DFT results

According to r2SCAN+U, MoFeSr3O7 in No. 107 has a net magnetic moment μ of 0.0 μB per atom.
At the r2SCAN level, In2Al4O9 in P-3c1 shows an enthalpy of formation of -2.7 eV per atom.
According to HSE06 + spin-orbit coupling, electrons in MgZnSe2 in P3m1 has a thermoelectric power at 900 K and a carrier density of 1e+18 cm⁻³ of -408 uV/K, a thermoelectric power at 900 K and a carrier density of 1e+19 cm⁻³ of -218 uV/K and a thermoelectric power at 900 K and a carrier density of 1e+20 cm⁻³ of -76 uV/K.
According to r2SCAN+rVV10, C<sub>14</sub>H<sub>8</sub>N<sub>2</sub>O<sub>6</sub>U in P-1, No. 2 (remark: without LO-TO splitting) has an ω<sub>max</sub>(Γ) of 3207 cm^-1.